At the GGA-PBEsol level, the band of the rock of CH3 bonded to N (mixed with the antisymmetric N-C stretch of CH3 bonded to N; the 4th highest in wavenumber of 4 such; one mode per cell) at the reacting site after the step O-SiMe3* + SiH(NMe2)3 → O-SiH(NMe2)2* + SiMe3(NMe2) (earlier: SiMe3(NMe2) binds at O-H and loses NMe2 as HNMe2) on α-cristobalite SiO2(101) with a single-silanol density of 4.9 nm⁻² (1.6 nm² supercell) (remark: not checked against measurements; the product may have lower forms) shows a per-cell infrared absorption intensity for light polarized normal to the surface of 0.4 km/mol. According to GGA-PBEsol, the band of the Mo-O stretch of O bonded to Hf and Mo (one mode per cell) at the reacting site after the step O-H* + O-MoO2Cl* → (O)2MoO2* + HCl (earlier: MoO2Cl2 binds at O-H and loses Cl as HCl) on hydroxylated m-HfO2(001) (7.6 μ-OH per nm²) (1.1 nm² supercell) (remark: not checked against measurements; the product may have lower forms; rough, from few k-points) has a per-cell infrared absorption intensity summed over x and y in the surface plane of 330 km/mol. According to rev-vdW-DF2, the band of the antisymmetric Ge-H stretch of GeH3 bonded to Ge (2 modes per cell) at the reacting site after the step GeH4(g) + Cl* → GeH3* + HCl(g) (at a surface Ge atom next to Si) on Si(001)-(2×1):Cl surface (2.4 nm² supercell) (remark: not checked against measurements; the product may have lower forms) has a per-cell infrared absorption intensity for light polarized normal to the surface of 0.7 km/mol. According to r2SCAN+rVV10, the band of the C-H stretch of CH bonded to two C and Ir (the lower in wavenumber of 2 such; one mode per cell) at the reacting site after the step RuCp2 → Ru(C5H5)* + C5H5* on Ir(111) covered by a quarter monolayer of fcc-hollow O in a (2×2) structure (1.0 nm² supercell) (remark: not checked against measurements; the product may have lower forms) has a per-cell infrared absorption intensity for light polarized normal to the surface of 0.4 km/mol. According to GGA-PBEsol, the band of the symmetric N-H stretch of hydrogen-bonded NH2 bonded to Si (6 modes per cell) at the reacting site before the step N-H* + HfCl4 → N-HfCl3* + HCl on β-Si3N4(10-10) with 4.5 NH2 and 4.5 NH per nm² (1.3 nm² cell) (remark: not checked against measurements) has a per-cell infrared absorption intensity for light polarized normal to the surface of 14 km/mol. At the rev-vdW-DF2 level, the band of the C-O stretch of CO bonded to W (the higher in wavenumber of 2 such; one mode per cell) at the reacting site after the step W(CO)6 → W(CO)5* + CO* on clean Ru(0001) (1.0 nm² supercell) (remark: not checked against measurements; the product may have lower forms) shows a per-cell infrared absorption intensity for light polarized normal to the surface of 660 km/mol. According to rev-vdW-DF2, the band of the torsion of OH bonded to Ga (one mode per cell) at the reacting site after the step O-H* + AlMe3 → O-AlMe2* + CH4 on amorphous InGaZnO4 with 6.9 OH per nm² (1.2 nm² cell) (remark: not checked against measurements; one small patch, and a learned potential made the glass; the product may have lower forms) has a per-cell infrared absorption intensity for light polarized normal to the surface of 9.2 km/mol. At the rev-vdW-DF2 level, the band of the symmetric Mo-O stretch of O bonded to Mo and two Sn (one mode per cell) at the reacting site after the step MoO2Cl2 → MoO2Cl* + Cl* on bare rutile SnO2(110) (1.3 nm² cell) (remark: not checked against measurements; the product may have lower forms) shows a per-cell infrared absorption intensity for light polarized normal to the surface of 44 km/mol.